Calculated properties

Compound & Symmetry & Case & Method & Calculated band-gap energy [eV] & experiment \\
\hline
zincblende CdS & No. 216 & +1.5% biaxial strain parallel to (111) & GW (G₀W₀@PBE) & 1.66 & unstrained CdS (sphalerite, F-43m): band gap = 2.42 eV (298 K) \\
ScAlO3 & R32 & +2.4% uniaxial strain along [0001] & optB88-vdW & 4.37 & - \\
SiGe & No. 156 & +1% biaxial strain parallel to (0001) & DFT-HSE06 & 0.98 & Si0.5Ge0.5 (alloy, amorphous): optical gap = 1.45 eV (film, hydrogenated a-Si,Ge:H, about 50 at.% Ge, glow discharge, Tauc plot) \\
Cd5ZnS5Se & P3m1 & at 0.5 GPa & HSE06@PBE & 1.63 & - \\